Computed values

one-shot HSE06 on r2SCAN+rVV10 orbitals and geometries predicts that a freestanding (101)-oriented tetragonal HfO2 (P42/nmc) thin film with a thickness of 6 cation layers (indexed on a 3.6 × 3.6 × 5.2 Å cell, with 2 H2O taken up on each face, doped with 2 Gd for Hf and 1 O vacancy per 45 Å² cell, dopants in the outermost cation layer at the face with the lower vacuum level before doping) (remark: the same calculation in r2SCAN+rVV10 missed its lab check; includes the doped film's leaving its phase; the doped film is only metastable with the dopants in the middle) has a segregation energy from the film's middle (negative if favorable) of -0.395 eV per Gd.